amorphous In-Ga oxide (In:Ga = 3:1) by DFT-HSE06 (remark: a learned potential made the glass) => share of the lowest empty state on In 40 %, share of the lowest empty state on Ga 8 %, share of the lowest empty state on O 53 %
a-In-Ga-O with an In:Ga atomic ratio of 1:1 by DFT-HSE06 (remark: a learned potential made the glass) => share of the lowest empty state on In 30 %, share of the lowest empty state on Ga 17 %, share of the lowest empty state on O 53 %